the intermediate complex on the reactant side of the transition state for the gas-phase insertion TaF5 + SiCl2 → Ta(SiCl2F)F4 (S = 0) was studied in PW6B95-D3(BJ)//ωB97X-D3(BJ) (remark: not checked against measurements), where its H(298 K) − ΣH(free reactants, 298 K) equals -70.6 kJ/mol.